Compound	Symmetry	Case	Theory	Result
S6 Se2 V1 W3	Imm2	-	HSE06+D3(BJ)	density of states within about 0.4 eV of the Fermi energy 0.215 states/eV per atom
Mo3 N1 Zn2	P4132	-	SevenNet-0+D3(BJ) (machine-learned potential)	polycrystalline longitudinal sound velocity 6.324 km/s; transverse wave speed c_T in a polycrystalline solid 2.725 km/s; Debye temperature from elastic constants 392.0 K
Ni1 Si1 Ta1	Pnma	-	PBEsol	Debye temperature from elastic constants 430.8 K
La1 O8 Ta2 Y1	C2	-	HSE06@PBE	computed largest energy gap near the Fermi level 5.941 eV; computed energy gap between occupied and unoccupied states 5.941 eV
HfPtPd2	I4/mmm	(100) surface, 4.0 Å film	r2SCAN+D3(BJ)	work function 4.47 eV
Se2 Te2 Ti1 Zr1	Pm	-	rVV10	volume 27.1 A^3/atom
Ba2TiSnO6	Fm-3m	-	evGW0@PBEsol	computed largest energy gap near the Fermi level 5.047 eV; computed energy gap between occupied and unoccupied states 5.047 eV
Al2 Ge1 Mg3 O8	Cm	neutral oxygen-site vacancy (VO) (site 6 of 8), 28 atoms per supercell	RS-DDH	computed energy gap between occupied and unoccupied states 2.871 eV
Nb3S	Pm-3n	-	GFN1-xTB (tight binding)	volume 18.8 A^3/atom
S1 Se5 Zn6	Pmm2	neutral selenium-site vacancy (VSe) (site 3 of 3), 24 atoms per supercell, pure elements as reference	r2SCAN	E_form 3.98 eV
Br2 Fr5 I3	C2/m	-	PET-MAD-S 1.6 (machine-learned potential)	incompressibility 9 GPa
beta-B3Si	-	vanadium-on-silicon substitution (site 1 of 2), 1 of 8 replaced	PBEsol	total magnetization of the cell 1 μB; maximum site-projected spin moment 0.672 μB